DFT results

Compound  Symmetry  Theory  Calculated band gap [eV]  measured
In2YTlBr6  R3  r2SCAN+rVV10  3.10  -
In2Ni2Mg7  Immm  DFT (r2SCAN)  0.00  -
FeOF  P21/c  hybrid DFT (HSE06)  3.66  -
Ca3Ge4  P63/m  hybrid DFT (HSE06)  0.70  -
KLa2CuS4  Cmcm  hybrid DFT (HSE06)  2.02  -
Y2CaSrS4  P2/m  hybrid DFT (HSE06)  0.00  -
Cd2CoO4  P21/c  hybrid DFT (HSE06)  1.94  -
Sn2RbCs2I7  I4/mmm  r2SCAN+rVV10  0.85  -
Ni3Ag2F8  C2/m  hybrid DFT (HSE06)  4.10  -
Lu2Ba3O6  I4/mmm  hybrid DFT (HSE06)  3.87  -
BeK4P2  R-3m  GW (G₀W₀@r2SCAN)  2.49  -
SrB2C2  I4/mcm  GW (G₀W₀@r2SCAN)  0.91  -
Pd12Fe6V  R-3  DFT (r2SCAN)  0.00  -
Co2LaCsBr8  R-3  hybrid DFT (HSE06)  3.71  -
Bi2CdU  P4/mmm  r2SCAN+rVV10  0.00  -
Zn4CdTe4S  Imm2  GW (G₀W₀@r2SCAN)  2.24  -
Ni4ScSb  F-43m  hybrid DFT (HSE06)  0.40  -
U2Ca3Na6O12  C2  DFT (r2SCAN)  2.15  -
Tl5AsS4Cl2  Amm2  hybrid DFT (HSE06)  1.92  -
Ir3Co  P63/mmc  DFT (r2SCAN)  0.00  -
Hg2Ba  P6/mmm  DFT (r2SCAN)  0.00  -
Sr3AtO6  R-3  DFT (r2SCAN)  0.00  -
InBaSb  Cm  hybrid DFT (HSE06)  0.53  -
Cu3AuF8  P-1  r2SCAN+U  1.38  -
CaO  Pm-3m  hybrid DFT (HSE06)  4.48  CaO (Fm-3m): band gap = 6.9 eV (direct, optical)
CrMnLiF6  P-31c  hybrid DFT (HSE06)  4.97  -
BiTeSe  C2/m  GW (G₀W₀@r2SCAN)  0.70  -
Mn2Na4O5  Fddd  hybrid DFT (HSE06)  3.58  -
PdYbO3  Cmcm  hybrid DFT (HSE06)  0.96  -
Sn3Pd4Si  Pm  DFT (r2SCAN)  0.00  -
Cu19Ge16  P1  DFT (r2SCAN)  0.00  -
Sn6Rh6Ca  Immm  DFT (r2SCAN)  0.00  -